First-principles data

Compound; System; Theory; Remark; Minimum bond distance r_min(B–Cl) [angstrom]; B-Cl bond length (max) [angstrom]; Shortest B–Si_surf bond distance [angstrom]; Longest adsorbate–surface B–Si bond [angstrom]; Vertical offset Δz from the highest non-H atom of the pre-adsorption surface [angstrom]
clean (010) face of orthorhombic NiSi (Pnma, shortest axis b); "B atom (in BCl2; bonded to 2 Cl, and to 2 Si of the surface) of reacted BCl3 (split into BCl2 (on Ni and Si) and Cl (on Si)), surface concentration Γ = 0.89 nm⁻²"; r2SCAN+rVV10; "the thin slab distorts; the surface is metastable, as it has a lower form; other products may be lower"; 1.81; 1.90; 2.10; 2.12; 1.5